When the gas-phase oxidative addition Rh(hfac)(CO)2 + H2 → RhH2(hfac)(CO)2 (hfac: hexafluoroacetylacetonate) is calculated with transition-state theory with Eckart tunneling on PW6B95-D3(BJ)//ωB97X-D3(BJ) (remark: the same calculation in ωB97M-V missed its lab check on rates; may be far slower at low pressure), the log10 of the rate constant in cm³ molecule⁻¹ s⁻¹ (100 °C, high-pressure limit) is -25.4, the log10 of the rate constant in cm³ molecule⁻¹ s⁻¹ (200 °C, high-pressure limit) is -22.4, the log10 of the rate constant in cm³ molecule⁻¹ s⁻¹ (300 °C, high-pressure limit) is -20.5 and the log10 of the rate constant in cm³ molecule⁻¹ s⁻¹ (400 °C, high-pressure limit) is -19.1.

We ran r²SCAN+rVV10 on a C atom (bonded to 2 H and 2 C; one of 2 alike) of intact adsorbed butanal on bare Ru(0001) (coverage 0.99 per nm²) and found that its bond length C-H is 1.10 Å, its shortest bond length C-C is 1.51 Å, its longest bond length C-C is 1.52 Å and its height above the adsorbate-free surface's top heavy atom is 3.0 Å.

When an ordered monolayer of the phosphonic acid C11H25O4P (R-PO(OH)2 → RPO3H* + ½ H2, R = 11-hydroxyundecyl) on adsorbate-free Mo(110) surface is calculated with rev-vdW-DF2 (remark: not checked against measurements; a small difference, which magnifies errors), the reaction energy per added molecule (on going from 3.58 to 4.09 per nm², negative if favourable) is -4.7 eV and the reaction energy per added molecule (on going from 4.09 to 4.77 per nm², negative if favourable) is -4.6 eV.

We ran HSE06 on r²SCAN geometries on a Zn atom (bonded to 4 O; 2.66 Å from the defect) at interstitial H (charge -1; as H on metal; nearest metals Ga at 1.6 Å, Zn at 1.8 Å, Zn at 2.5 Å, Ga at 2.6 Å and Zn at 2.7 Å) in amorphous InGaZnO4 (cooled at 3 K/ps) (remark: such values missed their lab check; a learned potential made the glass; usually not the lowest form at this charge) and found that its quadrupole coupling C_Q of ⁶⁷Zn is -28.2 MHz.

We ran rev-vdW-DF2 on the surface-bound Si atom on the Al-terminated Al3Ta(110) slab (1.4 Si atoms/nm², most stable site) (remark: this method missed its lab check on pure metals; metastable, as a structure with a displaced host atom lies lower) and found that its adsorption energy (Si taken from solid Si, negative if exothermic) is 0.62 eV.

When a surface Al atom (bonded to 3 O, and to I of the adsorbate; 0.4 Å above the adsorbate-free surface's top heavy atom; one of 3 alike) beside intact adsorbed HfI4 on bare alpha-Al2O3 (0001) (coverage 0.73 per nm²) is calculated with PBEsol ΔSCF on r²SCAN+rVV10 geometries (remark: its lab check passed, but had no case like this; its calibration, in a metal, may not carry over; at best metastable, as a reacted form is lower), the core-level Al 2p3/2 binding energy (from the vacuum level of the adsorbate-free surface, calibrated to one measured line) is 78.71 eV.

We ran r²SCAN+rVV10//rev-vdW-DF2 on SiFI2* dissociation to SiFI* + I* on Si-terminated IrSi(011) (cell axes ordered b < a < c) (remark: the same calculation in rev-vdW-DF2 missed its lab check; the saddle has no imaginary mode on a rigid slab) and found that its activation barrier from the adsorbed reactant is 0.12 eV.

When La interstitial in amorphous SiBCN with an H content of 8% (charge +1, mean over cells' lowest sites) is calculated with r²SCAN (remark: this method missed its lab check; the glass is a bond-switching model; the guest binds to a flaw of the glass in some cells), the distance from La to its nearest atom is 2.41 Å.

When the dissociative (e,2e) reaction of gas-phase RuH2(PF3)3 leading to neutral RuH(PF3)3 and the H⁺ ion is calculated with PBE0-D3(BJ)//ωB97X-D3(BJ) (remark: not checked against measurements), the thermochemical threshold energy at 0 K is 16.64 eV.

We ran RPBE ΔSCF on r²SCAN+rVV10 geometries on a surface Ru atom (bonded to 6 Al and 4 Ru, and to 2 C and Co of the adsorbate; 0.2 Å above the adsorbate-free surface's top heavy atom) beside intact adsorbed Co(CO)3(NO) on clean RuAl(110) (coverage 1.00 per nm²) (remark: its lab check passed, but had no case like this; at best metastable, as a reacted form is lower) and found that its core-level Ru 3d5/2 binding-energy shift (relative to the substrate's own line) is 0.60 eV.

When the reaction Ge2H6(g) → Ge2H5* + H* (dissociative adsorption) at two neighbouring top atoms (bare Si and bare Si) on H-covered Si(111) surface, apart from the reacting sites (1.15 nm² cell) is calculated with HSE06-D3(BJ)//r²SCAN+rVV10 (remark: not checked against measurements), the adsorption energy before reaction (negative if bound) is -0.54 eV and the reaction energy (from the separated reactants to the product) is -2.95 eV.

When the dissociative attachment process e + TiF4(PH3) → F⁻ + TiF3(PH3) in the gas phase is calculated with PBE0-D3(BJ)//ωB97X-D3(BJ) (remark: not checked against measurements), the thermochemical threshold energy at 0 K is 2.12 eV.

We ran HSE06 on r²SCAN geometries on an O atom (bonded to 1 In, 1 Ga and 1 Zn; 2.84 Å from the defect) at an O vacancy holding one H (charge +1; as H on metal; the missing O was bonded to 1 In and 2 Ga; nearest metals Zn at 2.0 Å, In at 2.3 Å, Ga at 2.7 Å, Ga at 3.1 Å and Ga at 3.4 Å) in non-crystalline In–Ga–Zn oxide with [In]:[Ga]:[Zn] = 1:4:1 (remark: such values missed their lab check; a learned potential made the glass; includes a lasting rearrangement of the glass; the sign means little, as η is near 1) and found that its quadrupole coupling C_Q of ¹⁷O is 4.77 MHz.

When Na interstitial in a-Na2Si2O5 (charge +1, mean over cells) is calculated with HSE06 on r²SCAN geometries (remark: not checked against measurements; a learned potential made the glass), the barrier to migrate 10 Å from its lowest site is 0.94 eV.

We ran HSE06 on r²SCAN geometries on an O atom (neighbours Zn at 2.00 Å (which has 4 O), In at 2.06 Å (4 O), In at 2.18 Å (6 O), In at 2.33 Å (6 O); 3.22 Å from the defect) at an O vacancy (charge 0; the missing O was bonded to 3 In and 1 Zn; nearest metals In at 1.8 Å, Zn at 2.4 Å, In at 2.6 Å, In at 2.7 Å and In at 3.0 Å) in amorphous oxide of In and Zn in the atomic ratio 5:1 (remark: such values missed their lab check; a learned potential made the glass; it may ionize in a larger cell) and found that its quadrupole coupling C_Q of ¹⁷O is -3.22 MHz and its field-gradient asymmetry η is 0.70.

When the reaction N-H* + MoO2Cl2 → N-MoO2Cl* + HCl at a full inhibitor layer of benzoic acid (bound by PhCOOH + NH2* → C7H5O2* + NH3; 4.3 per nm²) on amorphous Si3N4, surface groups: 4.3 NH2/nm² + 4.3 NH/nm² (1.16 nm² cell, gas at 10 Pa) is calculated with transition-state theory on optB88-vdW//r²SCAN+rVV10 (remark: not checked against measurements; an unconfirmed saddle; its edge-sharing tetrahedra may be unusually reactive; one patch of a glass that a learned potential made; the slab has a lower form; with estimated vibrations), the Arrhenius activation energy of the reaction from the adsorbed state (400 °C) is 2.47 eV, the log10 of the rate constant of the reaction from the adsorbed state in s⁻¹ (400 °C) is -6.1 and the log10 of the reaction probability per collision (400 °C) is -19.8.